Computed values

r2SCAN meta-GGA predicts that Zn_Fe in FePt₆Cu in #123 (1 in 4) has a substitution energy E_sub of -0.2 eV. r2SCAN meta-GGA gives a (100) slab of Y₃Ni₂Si₂ in #71 (10.0 Å film) a N(E) within ~0.2 eV of EF of 0.797 states/eV per atom. SevenNet-l3i5 (machine-learned potential) gives La₂Rh₂In in #64 (remark: doubtful: it relaxed to a cell whose proportions differ from the given one's by over 8%) a Hill shear modulus of 13.95 GPa, an E_VRH of 39.37 GPa, a highest zone-center phonon frequency of the computed cell of 174.5 1/cm, a Voigt-Reuss-Hill Poisson ratio ν_VRH of 0.411, a longitudinal wave velocity of the polycrystalline aggregate of 3.329 km/s and a transverse sound velocity vt of the polycrystalline aggregate of 1.294 km/s. MACE-MPA-0 (machine-learned potential) predicts that the (010) surface of MgZn2O3 in Cc (9.6 Å film) has a surface energy σ of 1.1 J/m^2. optB86b-vdW predicts that a (100) slab of K₂AgAuS₂ in #12 (12.1 Å film) has an EA of 2.2 eV. r2SCAN meta-GGA gives a (010) slab of Hg₂ZnSeTe₂ in #8 (8.8 Å film) a valence band maximum below the vacuum level of 5.4 eV. r²SCAN+SOC predicts that a (001) slab of Ti₅TaRu₆ in #71 (19.5 Å film) has a N(E) within ~0.2 eV of EF of 0.477 states/eV per atom. LAK predicts that WTlO₄ in #65 has a N(E) within ~0.4 eV of EF of 0.278 states/eV per atom.